Calculated properties

formula	space group	case	theory	remark	specific surface energy [J/m2]
rhombohedral Mg2Pd4AuBi (11-20) surface	No. 166	4.5 Å film	r²SCAN+SOC	doubtful: it includes the strain energy of another functional's geometry	0.94
monoclinic Ca5As4P4 (010) surface	No. 12	12.1 Å film	HSE06	-	0.57
tetragonal Ti2Ru3Ni2Al3 (110) surface	No. 99	4.3 Å film	r²SCAN	-	2.25
trigonal WMo2AlN4 (11-20) surface	No. 156	4.4 Å film	HSE06	doubtful: it includes the strain energy of another functional's geometry	1.32
low-temperature orthorhombic sodium cyanide (001) surface	No. 59	4.9 Å film	HISS	doubtful: it includes the strain energy of another functional's geometry	0.42
hexagonal TiCu2 (10-10) surface	No. 191	14.5 Å film	r²SCAN	-	2.30
Ta2NbWC2	P3m1	(11-20) surface, 7.7 Å film	LDA	doubtful: it includes the strain energy of another functional's geometry	3.92
orthorhombic ScPdAg (010) surface	No. 63	13.7 Å film	HSE06	doubtful: it includes the strain energy of another functional's geometry	1.75
monoclinic Co2PtNi8 (001) surface	No. 12	16.1 Å film	r²SCAN	-	2.67
tetragonal Ca2BiAs (110) surface	No. 123	7.5 Å film	HSE06	doubtful: it includes the strain energy of another functional's geometry	0.45
tetragonal HfZrAg (100) surface	No. 129	6.2 Å film	GGA-PBEsol	-	1.84
rhombohedral Ni4Zn (10-11) surface	No. 166	8.6 Å film	MACE-MPA-0 (machine-learned potential)	-	2.19
tetragonal PtZn3 (100) surface	No. 139	7.6 Å film	GGA-PBEsol	-	1.41
SnO2	Pnma	(100) surface, 9.2 Å film	HSE06	-	0.88
orthorhombic Zr6Ru5Pd (001) surface	No. 71	20.7 Å film	HSE06	doubtful: it includes the strain energy of another functional's geometry	2.16
Hg2Zn3Se4Te	Imm2	(010) surface, 4.2 Å film	MACE-MPA-0 (machine-learned potential)	-	0.15
hexagonal Ti6Ga2As (10-10) surface	No. 189	18.1 Å film	AM05	doubtful: it includes the strain energy of another functional's geometry	2.40
AuCu2Sn3	P-3m1	(10-10) surface, 10.9 Å film	PET-MAD-S 1.6 (machine-learned potential)	-	0.84
tetragonal Ba2MnO4 (001) surface	No. 139	13.1 Å film	vdW-DF-cx	not the ground state; doubtful: it includes the strain energy of another functional's geometry	0.55
tetragonal Ba9Ga4 (110) surface	No. 87	9.4 Å film	MACE-MPA-0 (machine-learned potential)	-	0.41
orthorhombic Cr4Ni (001) surface	No. 69	9.9 Å film	MEAM (force field)	-	2.34
trigonal Co3AuSn2 (10-10) surface	No. 164	11.2 Å film	LDA	doubtful: it includes the strain energy of another functional's geometry	2.01
AlB2-type ZrB2	P6/mmm	(10-11) surface, 8.6 Å film	optB88-vdW	doubtful: it includes the strain energy of another functional's geometry	3.02
tetragonal RuNi4Al5 (110) surface	No. 123	6.2 Å film	r²SCAN+rVV10	-	2.09